PBEsol + Landauer transport gives S segregated to the Σ3 (112)[1-10] coherent twin STGB in body-centred cubic W (substitutional at W site, 2.71 solute atoms/nm²) (remark: the same calculation in r2SCAN missed its lab check on pure metals' clean boundaries; may not be converged) an added area-specific resistance vs. the undoped boundary of 0.269 fΩ m², a RA product of 1.23 fΩ m², a ⟨R⟩, average electron reflection probability of 53.2 % and a Landauer conductance per unit area of 0.4314 ×10¹⁵ S/m².

PBEsol + Landauer transport gives O at the Σ = 9 (221)[1-10] symmetric tilt grain boundary in fcc Ir (substitutional at Ir site, 4.51 solute atoms/nm²) (remark: the same calculation in r2SCAN missed its lab check on pure metals' clean boundaries; may not be converged) an added area-specific resistance vs. the undoped boundary of 0.315 fΩ m², a RA product of 0.925 fΩ m², a ⟨R⟩, average electron reflection probability of 64.7 % and a Landauer conductance per unit area of 0.6988 ×10¹⁵ S/m².

LAK + Landauer transport gives ruthenium at a Σ5 (001) twist grain boundary in face-centered cubic rhodium (substitutional at Rh site, 2.77 solute atoms/nm²) (remark: the same calculation in r2SCAN missed its lab check on pure metals' clean boundaries; may not be converged) an added area-specific resistance vs. the undoped boundary of 0.027 fΩ m², a RA product of 0.402 fΩ m², a ⟨R⟩, average electron reflection probability of 49.1 % and a Landauer conductance per unit area of 1.220 ×10¹⁵ S/m².

r2SCAN + Landauer transport predicts that P_Ru at the Σ5(210)[001] STGB in RuAl (CsCl structure) (boundary loaded with 2.51 solute atoms per nm²) (remark: this method missed its lab check on pure metals' clean boundaries; the solute changed the boundary's structure; may not be converged) has an added area-specific resistance vs. the undoped boundary of 0.83 fΩ m², a RA product of 2.64 fΩ m², a ⟨R⟩, average electron reflection probability of 77.9 % and a Landauer conductance per unit area of 0.2952 ×10¹⁵ S/m².

PBEsol + Landauer transport gives Cu at the Σ3 (112)[1-10] symmetric tilt grain boundary in fcc Al (substituting for Al, 1.28 solute atoms per nm²) (remark: the same calculation in r2SCAN missed its lab check on pure metals' clean boundaries; the solute changed the boundary's structure; may not be converged) an added area-specific resistance vs. the undoped boundary of -0.016 fΩ m², a RA product of 0.280 fΩ m², a ⟨R⟩, average electron reflection probability of 29.5 % and a Landauer conductance per unit area of 1.053 ×10¹⁵ S/m².

r2SCAN + Landauer transport predicts that substitutional Mg on the Sc sublattice at the Σ11 (113)[1-10] symmetric tilt boundary in L12 Al3Sc (boundary loaded with 1.81 solute atoms per nm²) (remark: this method missed its lab check on pure metals' clean boundaries; may not be converged) has an added area-specific resistance vs. the undoped boundary of -0.15 fΩ m², a RA product of 1.58 fΩ m², a ⟨R⟩, average electron reflection probability of 47.5 % and a Landauer conductance per unit area of 0.3003 ×10¹⁵ S/m².

PBEsol + Landauer transport gives Zn substituted on the Al site at the (211) twin boundary in CuAl2 (θ phase) (boundary loaded with 2.71 solute atoms per nm²) (remark: the same calculation in r2SCAN missed its lab check on pure metals' clean boundaries; may include another fault beside the boundary; may not be converged) an added area-specific resistance vs. the undoped boundary of 0.080 fΩ m², a RA product of 0.947 fΩ m², a ⟨R⟩, average electron reflection probability of 48.3 % and a Landauer conductance per unit area of 0.5104 ×10¹⁵ S/m².

LAK + Landauer transport gives P substitutionals on Ti sites at the (101) TB in C54 TiSi2 (2.49 solute atoms per nm², with a the shortest axis and c the longest) (remark: the same calculation in r2SCAN missed its lab check on pure metals' clean boundaries; the solute changed the boundary's structure; may not be converged) an added area-specific resistance vs. the undoped boundary of 0.178 fΩ m², a RA product of 1.14 fΩ m², a ⟨R⟩, average electron reflection probability of 42.5 % and a Landauer conductance per unit area of 0.3720 ×10¹⁵ S/m².

LAK + Landauer transport gives the bcc Mo Σ7(321)[-111] symmetric tilt GB with Sc solute (substitutional at Mo site, 5.38 solute atoms/nm²) (remark: the same calculation in r2SCAN missed its lab check on pure metals' clean boundaries; the solute changed the boundary's structure; may not be converged) an added area-specific resistance vs. the undoped boundary of 0.178 fΩ m², a RA product of 0.980 fΩ m², a ⟨R⟩, average electron reflection probability of 52.9 % and a Landauer conductance per unit area of 0.5399 ×10¹⁵ S/m².

LAK + Landauer transport predicts that titanium occupying aluminum sites at a Σ7 (321)/[-111] symmetrical tilt boundary in NiAl with the CsCl structure (boundary loaded with 1.09 solute atoms per nm²) (remark: the same calculation in r2SCAN missed its lab check on pure metals' clean boundaries; may not be converged) has an added area-specific resistance vs. the undoped boundary of 0.155 fΩ m², a RA product of 0.945 fΩ m², a ⟨R⟩, average electron reflection probability of 49.6 % and a Landauer conductance per unit area of 0.5251 ×10¹⁵ S/m².

PBEsol + Landauer transport predicts that Ta at the Σ11 (332)[1-10] STGB in fcc Cu (substitutional at Cu site, 3.34 solute atoms/nm²) (remark: the same calculation in r2SCAN missed its lab check on pure metals' clean boundaries; may not be converged) has an added area-specific resistance vs. the undoped boundary of 0.299 fΩ m², a RA product of 0.480 fΩ m², a ⟨R⟩, average electron reflection probability of 35.0 % and a Landauer conductance per unit area of 0.7293 ×10¹⁵ S/m².

r2SCAN + Landauer transport gives Sn substituting for Si at the (011) twin boundary in MnP-type NiSi (1.51 solute atoms per nm²) (remark: this method missed its lab check on pure metals' clean boundaries; may not be converged) an added area-specific resistance vs. the undoped boundary of 0.090 fΩ m², a RA product of 1.92 fΩ m², a ⟨R⟩, average electron reflection probability of 52.0 % and a Landauer conductance per unit area of 0.2702 ×10¹⁵ S/m².

LAK + Landauer transport predicts that C substituting for Si at the Σ9 (221)[1-10] symmetric tilt grain boundary in fluorite CoSi2 (2.36 solute atoms per nm²) (remark: the same calculation in r2SCAN missed its lab check on pure metals' clean boundaries; may not be converged) has an added area-specific resistance vs. the undoped boundary of 0.55 fΩ m², a RA product of 2.61 fΩ m², a ⟨R⟩, average electron reflection probability of 67.8 % and a Landauer conductance per unit area of 0.2600 ×10¹⁵ S/m².

PBEsol + Landauer transport gives the Mg impurity in the Σ = 7 (0001) twist grain boundary of hcp ruthenium (substitutional at Ru site, 0.75 solute atoms/nm²) (remark: the same calculation in r2SCAN missed its lab check on pure metals' clean boundaries; may not be converged) an added area-specific resistance vs. the undoped boundary of 0.054 fΩ m², a RA product of 0.679 fΩ m², a ⟨R⟩, average electron reflection probability of 53.2 % and a Landauer conductance per unit area of 0.7838 ×10¹⁵ S/m².